First-principles data

LiPb2MnO6 (space group R3) by DFT-r2SCAN -> EFG tensor eigenvalue V_zz for Li 0.09 ×10²¹ V/m², lithium electric field gradient (EFG) asymmetry parameter 0.00, abs(C_Q) for Li 0.083 MHz, maximum lithium nuclear quadrupole resonance (NQR) frequency 0.041 MHz, EFG tensor eigenvalue V_zz for Mn 0.12 ×10²¹ V/m², manganese electric field gradient (EFG) asymmetry parameter 0.00
Cu3(TeO3)2Cl2 (space group C2/m) by r²SCAN+U+rVV10 -> EFG tensor eigenvalue V_zz for Te -46.4 ×10²¹ V/m², tellurium electric field gradient (EFG) asymmetry parameter 0.33, EFG tensor eigenvalue V_zz for Cl 8.39 ×10²¹ V/m², chlorine electric field gradient (EFG) asymmetry parameter 0.77, abs(C_Q) for Cl 16.6 MHz, maximum chlorine nuclear quadrupole resonance (NQR) frequency 9.07 MHz
NdPtSb (space group P63mc) by DFT-r2SCAN -> EFG tensor eigenvalue V_zz for Sb -5.45 ×10²¹ V/m², antimony electric field gradient (EFG) asymmetry parameter 0.00, abs(C_Q) for Sb 71.6 MHz, maximum antimony nuclear quadrupole resonance (NQR) frequency 21.5 MHz
SrCu3Ru4O12 (space group Im-3) by DFT-r2SCAN -> EFG tensor eigenvalue V_zz for Sr 0.00 ×10²¹ V/m², EFG tensor eigenvalue V_zz for Cu -7.29 ×10²¹ V/m², copper electric field gradient (EFG) asymmetry parameter 0.20, abs(C_Q) for Cu 38.8 MHz, maximum copper nuclear quadrupole resonance (NQR) frequency 19.5 MHz, EFG tensor eigenvalue V_zz for Ru 0.24 ×10²¹ V/m²